Calculated properties

WHg3O6 (#2) by HSE06 => theoretical direct band gap 2.67 eV
Pt2Ni(010) surface (#62) by r²SCAN => work function φ 5.14 eV
CoSmSrO4(110) surface (#107), no spin by r²SCAN => surface energy per unit area 1.38 J/m^2
Ga2Mg2Te5 (#164) by r2SCAN+rVV10 => lattice thermal conductivity along the a axis at 300 K from the Boltzmann transport equation with r2SCAN 3.85 W m-1 K-1, lattice thermal conductivity along the b axis at 300 K (BTE, r2SCAN) 3.85 W m-1 K-1, κ_ph ∥ c (300 K, BTE, r2SCAN) 0.80 W m-1 K-1, Λ at κ_cum/κ_L = 0.5 (r2SCAN phonon BTE, 300 K) 19.7 nm, average LTC at 300 K excluding isotope scattering, from r2SCAN Boltzmann transport calculations 2.88 W m-1 K-1, 4ph scattering rate Γ_4ph normalised by the total rate for heat-carrying modes at 300 K (BTE with r2SCAN force constants) 14.2 %